First-principles data

Formula & Space group & System & Functional & Result \\
\hline
Zr3N4 & R-3m & (11-20) surface, 5.1 Å film & HSE & electron affinity 2.10 eV \\
Sc2In2GaN5 & R-3m & neutral In vacancy, 30-atom cell & r²SCAN & average outward breathing displacement of the defect's nearest neighbours 0.145 angstrom; displacement d$_{max}$ of the most displaced host atom 0.176 angstrom \\